Computed values

According to DFT-HSE06, monoclinic RuFe5Ti3SiGe2 (space group Cm, monoclinic) has a bulk elastic modulus of 249 GPa.

According to MACE-MPA-0 (machine-learned potential), orthorhombic Cu3PtY2La2 (space group Pmm2, orthorhombic) has a bulk elastic modulus of 59 GPa.

At the PET-OMat-S (machine-learned potential) level, orthorhombic VMoW2O8 (space group Cmmm, orthorhombic) (remark: doubtful: it relaxed to a cell whose proportions differ from the given one's by over 8%) shows a bulk elastic modulus of 208 GPa.

According to DFT-PBEsol, tetragonal Sn2GaCr12 (space group I4/m, tetragonal) has a bulk elastic modulus of 231 GPa.

According to MACE-MPA-0 (machine-learned potential), monoclinic KAs2 (space group C2/m, monoclinic) has a bulk elastic modulus of 20 GPa.

At the DFT-r2SCAN level, tetragonal Al4Pd3Mn (space group P4/mmm, tetragonal) (remark: doubtful) shows a bulk elastic modulus of 142 GPa.

According to PET-MAD-S 1.6+D3(BJ) (machine-learned potential), CsNaLi4Bi2 (space group P3m1) has a bulk elastic modulus of 17 GPa.

According to DFT-r2SCAN, MgBePb2As4 (space group I-4) has a bulk elastic modulus of 53 GPa.

At the PET-OMat-S (machine-learned potential) level, trigonal CrMo5Ti2N8 (space group P3m1, trigonal) shows a bulk elastic modulus of 310 GPa.

According to SevenNet-0 (machine-learned potential), rhombohedral ZrLa2SrO6 (space group R3, rhombohedral) has a bulk elastic modulus of 97 GPa.

According to DFT-PBEsol, tetragonal Co2NbMg (space group P4/mmm, tetragonal) has a bulk elastic modulus of 125 GPa.

According to DFT-PBEsol, orthorhombic Zn2MgS2Te (space group Imm2, orthorhombic) has a bulk elastic modulus of 60 GPa.

According to DFT-PBEsol, monoclinic CuYSTe (space group P21/c, monoclinic) has a bulk elastic modulus of 74 GPa.

At the DFT-PBEsol level, tetragonal CuPdSc2 (space group P4/mmm, tetragonal) shows a bulk elastic modulus of 110 GPa.

At the DFT-PBEsol level, monoclinic HgZnMg2Se4 (space group Cm, monoclinic) shows a bulk elastic modulus of 52 GPa.

Experiment gives ZnSiO3 (ilmenite) a bulk modulus of 216 GPa (K' assumed 4, static compression XRD). At the DFT-PBEsol level, rhombohedral zinc metasilicate (space group R3m, rhombohedral) shows a bulk elastic modulus of 206 GPa.